Calculated properties

When LiRhZnSi (space group F-43m, #216) is calculated with r2SCAN meta-GGA, the V/N is 12.7 Å³/atom.

We ran r2SCAN meta-GGA on the In3TaO7(110) surface (space group C222_1, #20) and found that its specific surface energy is 0.95 J/m^2.